Task: estimate the isotropic Eliashberg theory in r²SCAN result for Cu2Ga5Tl (space group P4/nmm, No. 129).
Answer: superconducting transition temperature from isotropic Eliashberg theory 2.5 K

Q: What does isotropic Eliashberg theory in PBEsol give for Y2Ru2In (space group P4/mbm)?
A: The superconducting transition temperature from isotropic Eliashberg theory is 3.5 K.

Task: estimate the isotropic Eliashberg theory in PBEsol result for MgIn2 (space group I4/mmm).
Answer: superconducting transition temperature from isotropic Eliashberg theory 2.0 K

Task: estimate the isotropic Eliashberg theory in PBEsol result for MoReAl2Ge2 (space group P4mm).
Answer: superconducting transition temperature from isotropic Eliashberg theory 0.0 K

Q: What does isotropic Eliashberg theory in PBEsol give for BaP4Pd2 (space group I4/mmm, No. 139)?
A: The superconducting transition temperature from isotropic Eliashberg theory is 0.0 K.

Task: estimate the isotropic Eliashberg theory in PBEsol result for ScZrBeAl3 (space group R-3m).
Answer: superconducting transition temperature from isotropic Eliashberg theory 0.2 K

Task: estimate the isotropic Eliashberg theory in PBEsol result for InPb (space group I4_1/amd, No. 141).
Answer: superconducting transition temperature from isotropic Eliashberg theory 4.2 K
Experiment gives InPb (phase not stated) a superconducting temperature of 6.65 K.

Q: What does isotropic Eliashberg theory in PBEsol give for BaGa2In2 (space group I4/mmm, No. 139)?
A: The superconducting transition temperature from isotropic Eliashberg theory is 0.0 K.